Simulation summary

Within DD-PBE0 on HSE06 geometries, C on Si's site next to interstitial Na in α-quartz SiO2 (P3221) (charge 0, spin 1/2, about C1 symmetry, nucleus: Na with 6 O at 2.10 to 2.77 Å, part of the defect, 2.91 Å from the atom with the most spin) is found to have a ²³Na NQCC of -6.60 MHz and a ∫(ρ↑ − ρ↓) dV over the atom's Voronoi cell of 0.004 electrons.